Y6S3Te2Se4 [P1, no. 1] by evGW0@r2SCAN => calculated E_gap 2.92 eV
MgLaSi2(110) surface [I4_1/amd, no. 141], 4.5 Å film by HSE06 => calculated E_gap 0.00 eV
Y2CrMoCSi2(010) surface [Cm, no. 8], 9.3 Å film by PBEsol => calculated E_gap 0.00 eV
La4Au3Cu [Pmm2] by WC => calculated E_gap 0.00 eV